{"formula": "As1 K1 Mg1 O4", "sg": "Pna21", "xc": "r²SCAN", "theoretical smallest direct gap [eV]": 4.33}
{"formula": "ordered Ge0.25Si0.75", "sg": "P-4m2", "case": "Zn_i", "xc": "r2SCAN, against HSE06's band edges", "donor depth below Ec [eV]": 0.78, "energy separation between the deepest defect level and the nearest band edge [eV]": 0.15}
{"formula": "Ga1 Ge1 Nb1(110)", "sg": "Fdd2", "xc": "RPBE", "adsorption energy of atomic hydrogen at the GGA-RPBE level [eV]": -0.30, "ΔE_ads(CO) at the RPBE level [eV]": -1.40, "difference in adsorption energy (H minus CO) calculated with the RPBE functional [eV]": 1.11}
{"formula": "Co2 Er2 Fe1", "sg": "Cmce", "xc": "r²SCAN", "remark": "4f moments left out", "net spin moment [μB per atom]": 0.00}
{"formula": "As1 In1 Se1 Zn1", "sg": "R3m", "xc": "r²SCAN", "ρ_calc [g/cm3]": 5.37, "formation energy with respect to competing phases [meV atom⁻¹]": 48, "cohesion energy [eV atom⁻¹]": 2.89}
{"formula": "S2 Zr5", "sg": "C2/c", "xc": "r2SCAN+rVV10", "ρ_calc [g/cm3]": 6.34, "formation energy with respect to competing phases [meV atom⁻¹]": 60, "cohesion energy [eV atom⁻¹]": 6.20, "density of states at the Fermi energy [per eV per atom]": 0.57}
{"formula": "Ga24 In7 La1 O48", "sg": "Cm", "xc": "B3LYP", "mean atomic volume [Å^3/atom]": 12.4}
{"formula": "Ba1 O6 Sb2", "sg": "P-31m", "xc": "r²SCAN", "formation energy per atom [eV atom⁻¹]": -2.07}
{"formula": "Fe7 Mn2", "sg": "P-3m1", "case": "F_i", "xc": "r²SCAN", "remark": "with a doubt in its output", "binding energy of a single interstitial F atom [eV]": 0.91}
{"formula": "hcp Ru", "sg": "P63/mmc", "case": "(0001) surface, sites: 2", "xc": "RPA, on RPBE's structures", "adsorption energy of CO in the random phase approximation [eV]": -1.54}
{"formula": "Ge2 Hf3", "sg": "P4/mbm", "case": "dilute Mg impurity", "xc": "r²SCAN", "heat of solution of magnesium on the germanium sublattice [eV]": 1.77, "E_sol(Mg_Ge) at the solubility limit [eV]": 1.77, "Mg_Ge defect relaxation volume ΔV_rel [Å^3]": 6.0, "binding energy E_bind of the Mg–vacancy pair (Mg on the Ge sublattice) [eV]": -0.38}
{"formula": "Cd15ZnSe16", "sg": "Im-3m", "xc": "B3LYP", "mean atomic volume [Å^3/atom]": 24.0}